1. Ni2B (space group I4/mcm), Ge substituting for Ni, 1 in 16: optPBE-vdW electronic density of states near the Fermi level (within about 0.4 eV) 0.563 states/eV per atom
2. ScZnGaAl (space group #47), substitutional tantalum impurity at the scandium site, 1 in 8: r2SCAN+D3(BJ)-ATM+SOC electronic density of states near the Fermi level (within about 0.4 eV) 0.283 states/eV per atom
3. Sr2Pt4AlGe3 (space group #115): HSE12s electronic density of states near the Fermi level (within about 0.4 eV) 0.442 states/eV per atom
4. Ba2SbSnP (space group P21/m): GW (G0W0@r2SCAN) computed E_g (direct) 0.924 eV
5. anatase TiO2(110) slab (space group #141), 4.0 Å film: MACE-MPA-0 (machine-learned potential) surface energy per unit area 1.31 J/m^2 [measured: TiO2 (anatase, I41/amd): mean surface energy 0.7 J/m²]
6. NaYTl2Cl6 (space group R-3), (11-20) surface, 11.3 Å film: GGA-PBEsol surface energy per unit area 0.26 J/m^2
7. Fe2Ir(001) slab (space group #63), 10.1 Å film: r²SCAN (remark: not the ground state; doubtful: it includes the strain energy of another functional's geometry) surface energy per unit area 1.29 J/m^2
8. FeB4 (space group Pnnm), Cu substituting for Fe, 1 in 8: r²SCAN substitution energy 2.74 eV
9. ZrIn2Al (space group #139), substitutional gallium impurity at the aluminum site, 1 in 9: TM electronic density of states near the Fermi level (within about 0.4 eV) 0.345 states/eV per atom
10. Ta5Mo2 (space group C2/m): PET-OMat-S (machine-learned potential) atomic volume 17.5 Å³/atom
11. GaAlAsSb(100) slab (space group #25), 14.6 Å film: HSE06 CBM depth below vacuum 4.03 eV
12. Zr3Ti2Zn(110) slab (space group #123), 8.6 Å film: LDA E_vac − E_F 4.09 eV